First-principles data

- β-Si3N4 (space group P63/m), vacancy of Si next to interstitial H, in its lowest form at each charge: r²SCAN (remark: not checked against measurements) V_rel (q = -3, E_F = VBM) 5.2 Å3, relaxation volume at charge -3, Fermi level at the bottom of the conduction band -1.7 Å3, slope of defect formation energy vs. (001) biaxial tensile strain, charge state -3, Fermi level at VBM -77 meV/%, strain sensitivity of the defect formation energy under [100] uniaxial tensile stress, signed minimum over orientations (q = -3, Fermi level at VBM) -46 meV/%, max ∂E_form/∂ε for [100] uniaxial stress, tension positive, maximum taken over orientations, charge state q = -3, ε_F = VBM 26 meV/%
- monoclinic Ga₂O₃, (Mg_Ga–Hᵢ) defect complex, ground-state structure at each charge state q: DD-r2SCAN (remark: not checked against measurements) Ω_rel at q = 0 4.4 Å3, strain derivative of the formation energy in charge state 0 under tensile biaxial strain in the (001) plane -100 meV/%, strain derivative of the defect formation energy under uniaxial tension along [100], charge state 0 -48 meV/%
- diamond cubic Si, (As_Si–V_Si) defect complex, lowest-energy state along the hop path: GGA-PBEsol (remark: a rival form or path lies close; the same calculation in r2SCAN missed its lab check) Ω_rel at q = 0 -19.5 Å3
- rock salt ZrN (space group Fm3̄m), C_N center: RPBE (remark: not checked against measurements) V_rel 2.0 Å3, dE_f/dε for biaxial strain in the (001) plane, tension positive -46 meV/%, slope of defect formation energy vs. axial tensile strain, uniaxial stress in the [100] direction -19 meV/%
- CoSi (space group P2₁3), substitutional F (F_Co) in the off-centre configuration: r²SCAN relaxation volume in a 216-site supercell 4.8 Å3, nearest defect atom–Si distance 1.72 Å, displacement of the F defect atom from its site center 0.84 Å, net atomic charge of the F defect atom from Bader analysis -0.96 e
- 4H-SiC, Nᵢ center, ground-state structure at each charge state q: r²SCAN (remark: not checked against measurements) V_rel (q = +1, E_F = VBM) 10.6 Å3, relaxation volume at charge +1, Fermi level at the bottom of the conduction band 10.9 Å3, slope of defect formation energy vs. (001) biaxial tensile strain, charge state +1, Fermi level at VBM -327 meV/%, strain sensitivity of the defect formation energy under [100] uniaxial tensile stress, signed minimum over orientations (q = +1, Fermi level at VBM) -176 meV/%, max ∂E_form/∂ε for [100] uniaxial stress, tension positive, maximum taken over orientations, charge state q = +1, ε_F = VBM -40 meV/%
- cubic Y₂O₃, (Si_Y–V_O) defect complex, ground-state structure at each charge state q: HSE (remark: not checked against measurements) V_rel (q = +2, E_F = VBM) -12.3 Å3, relaxation volume at charge +2, Fermi level at the bottom of the conduction band -3.0 Å3
- m-HfO₂, (N_O–Liᵢ) defect complex, ground-state structure at each charge state q: HSE (remark: the pair may not be bound; not checked against measurements) V_rel (q = +2, E_F = VBM) 6.0 Å3, relaxation volume at charge +2, Fermi level at the bottom of the conduction band 6.1 Å3, slope of defect formation energy vs. (001) biaxial tensile strain, charge state +2, Fermi level at VBM -50 meV/%, strain derivative of the defect formation energy under uniaxial tension along [100], charge state +2, Fermi level at the VBM 10 meV/%